{"formula": "cubic ordered Ga0.875Al0.125As", "sg": "F-43m", "xc": "HSE06+D3", "theoretical band gap with spin-orbit coupling [eV]": 1.60, "density [g/cm³]": 5.24, "energy above competing phases [meV/atom]": 3}
{"formula": "tetragonal ScPd2Zn", "sg": "I4/mmm", "xc": "r2SCAN", "volume [Å³ per atom]": 15.6}
{"formula": "tetragonal Ga2SiSe", "sg": "I-42d", "case": "Ni interstitial (Ni(i))", "xc": "the study of a defect in HSE06 (with r2SCAN's lattice and size correction)", "defect's donor level by HSE06, below the conduction-band bottom [eV]": 0.82, "defect's deepest level by HSE06, from the nearer band edge [eV]": 0.82}
{"formula": "orthorhombic As4S3", "sg": "Pnma", "case": "Zn interstitial (Zn(i))", "xc": "the study of a defect (r2SCAN+rVV10, against HSE06's band edges)", "defect's formation energy in mid-gap, under the growth that favours it [eV]": 2.32, "interstitial's formation energy in mid-gap, from its element [eV]": 0.70}
{"formula": "orthorhombic Cs2RuO4(101) surface", "sg": "Pnma", "xc": "r2SCAN+rVV10", "surface energy [J/m²]": 0.33}
{"formula": "NbTe3", "sg": "P21/m", "case": "(10-2) surface", "xc": "r2SCAN+rVV10", "work function [eV]": 4.73}
{"formula": "rhombohedral YTaC2", "sg": "R-3m", "xc": "r2SCAN+rVV10", "elongation of the equilibrium shape": 1.04, "flatness of the equilibrium shape": 1, "share of the equilibrium shape on its main form of face [%]": 98, "mean surface energy of the equilibrium shape [J/m²]": 1.59, "formation energy of a 5 nm particle [eV per atom]": -0.470, "sphericity of the equilibrium shape": 0.81}
{"formula": "Tl6MgCl8", "sg": "Fm-3m", "xc": "HSEsol", "energy of formation [eV per atom]": -1.22}
{"formula": "orthorhombic Rh3Te2", "sg": "Cmcm", "xc": "r2SCAN", "energy of formation [eV per atom]": -0.28}
{"formula": "trigonal Ti3NbIn2N2(0001) surface", "sg": "P3m1", "xc": "r2SCAN", "remark": "on the Ti side of (0001), with the saddle 0.46 eV below the gas", "barrier to splitting gaseous NH3 in r2SCAN [eV]": 0.00}
{"formula": "rhombohedral Ag6(TeO6)(O2)", "sg": "R-3", "xc": "r2SCAN", "bulk modulus [GPa]": 46}
{"formula": "TaReSi", "sg": "Pnma", "case": "(210) surface", "xc": "r2SCAN+rVV10", "work function [eV]": 4.61}